DFT results

Crystal & Symmetry & System & Method & Remark & Formation energy from the elements [eV atom⁻¹] & measured \\
\hline
Li$_8$SnO$_6$ & R$\bar{3}$, #148 & - & DFT (r2SCAN) & doubtful: it includes the strain energy of another functional's geometry & -2.09 & - \\
Mg$_4$Sn$_3$SiP$_8$ & P3m1, #156 & - & DFT (PBE) & - & -0.26 & - \\
KY$_2$CuS$_4$ & Cmcm, #63 & - & DFT (PBEsol) & - & -1.73 & - \\
Ba$_3$ZrNb$_2$O$_9$ & P4/mmm, #123 & - & r²SCAN+rVV10 & doubtful: it includes the strain energy of another functional's geometry & -3.33 & - \\
BaSrCo4O8 & Imm2 & - & PBE+U & - & -1.86 & - \\
CdHgZnS3 & P3m1 & - & DFT (PBE) & - & -0.49 & - \\
CuInBr$_4$ & C2/m, #12 & - & MACE-MPA-0+D3(BJ) (machine-learned potential) & - & -0.86 & - \\
TlAlF4 & P4/mmm & - & PET-MAD-S 1.6 (machine-learned potential) & - & -3.27 & - \\
wurtzite CdTe & - & - & PET-OMat-S (machine-learned potential) & doubtful: it includes the strain energy of another functional's geometry & -0.45 & CdTe (F-43m): formation enthalpy = -92.5 kJ/mol (single crystal, 298 K) \\
TlAlSb$_2$ & P$\bar{4}$m2, #115 & - & DFT (PBEsol) & - & 0.05 & - \\
CaGe$_2$ & I4/mmm, #139 & - & DFT-LDA & - & -0.34 & - \\
TlSbPF & R3m, #160 & - & rev-vdW-DF2 & - & -0.78 & - \\
YNiGa & Pnma, #62 & - & DFT (PBE) & - & -0.65 & - \\
TiSnTaTe$_6$ & - & sheet & SCAN & doubtful: it includes the strain energy of another functional's geometry & -0.31 & - \\
MgCdZn2Se4 & Cm & - & DFT (r2SCAN) & doubtful: it includes the strain energy of another functional's geometry & -0.96 & - \\
ordered Ga$_{0.2}$Al$_{0.8}$As & Imm2, #44 & - & DFT (PBE) & - & -0.48 & - \\
Ba$_2$Zr$_2$Hf$_3$O$_{12}$ & R$\bar{3}$, #148 & - & vdW-DF-cx & doubtful: it includes the strain energy of another functional's geometry & -3.65 & - \\
ordered Sn$_{0.4}$Si$_{0.6}$C & P3m1, #156 & - & DFT (PBE) & - & 0.32 & - \\
Ga$_2$AlAs$_3$ & R3, #146 & - & DFT (PBEsol) & doubtful: it includes the strain energy of another functional's geometry & -0.34 & - \\
K2CoPtF6 & P4/mmm & - & DFT (r2SCAN) & doubtful: it includes the strain energy of another functional's geometry & -2.14 & - \\
LiInO$_2$ & R$\bar{3}$m, #166 & - & DFT (PBEsol) & - & -1.70 & - \\
HfZr4O10 & R-3m & - & DFT (PBEsol) & - & -3.48 & - \\
WVS4 & Cmmm & - & DFT (PBE) & - & -0.58 & - \\
TaSbO$_5$ & Pm, #6 & - & DFT (PBE) & - & -1.87 & - \\